## BiBrCaSe2 in C2/m
DFT (PBEsol) results
volume: 29.4 Å³/atom

## GeSi3VW (110) in P4mm, slab thickness = 4.5 Å
r²SCAN+SOC results
theoretical band gap: 0.00 eV

## Ni3Sc2Sn2 in R3m, neutral nickel-site vacancy (8-fold site), supercell size: 28 atoms
HSE06 hybrid DFT results
density of states within about 0.4 eV of the Fermi level: 0.517 states/eV per atom

## Ir7V in Fm-3m, neutral vanadium antisite on the iridium site (next to 10 Ir and 2 V), Ir-rich limit, 32-atom supercell
HSE06 hybrid DFT results
remark: doubtful: it includes the strain energy of another functional's geometry
formation energy: 1.31 eV

## Al2InNP2 (100) in Imm2, slab thickness = 5.6 Å
DFT-LDA results
theoretical smallest direct gap: 1.013 eV

## Al2La3O7 in I4/mmm, substitutional lead on the aluminum site, 1 of 8 replaced
BEEF-vdW results
density of states within about 0.4 eV of the Fermi level: 0.153 states/eV per atom

## Ge3S3Sc2Te3 in R3m, substitutional phosphorus on the sulfur site (site 3 of 3), P doping level: 16.7%
SOGGA results
density of states within about 0.4 eV of the Fermi level: 0.284 states/eV per atom

## B2GeRh5Sc2 in P4/mbm, substitutional silicon on the germanium site, 1 of 4 replaced
r²SCAN+SOC results
density of states within about 0.4 eV of the Fermi level: 0.249 states/eV per atom

## Al5Ni2Ta in I4/mmm
r2SCAN meta-GGA results
lattice constant a: 3.939 Å
lattice constant c: 14.16 Å
density: 6.550 g/cm³
mean distance to the nearest neighbour: 2.500 Å
shortest distance between two atoms: 2.405 Å

## PtS3SnTe in Cm, substitutional arsenic on the tellurium site (site 1 of 2), 1 of 4 replaced
PET-OMAD-S (machine-learned potential) results
remark: doubtful: it includes the strain energy of another functional's geometry
substitution energy: 0.44 eV

## OSbYZn in P4/nmm, neutral antimony self-interstitial, 32-atom simulation cell, with respect to the elemental phases
SevenNet-0 (machine-learned potential) results
formation energy: 1.77 eV

## BaZnIn3 in I4mm
SCAN+rVV10 results
remark: doubtful: it includes the strain energy of another functional's geometry
formation energy: -0.52 eV/atom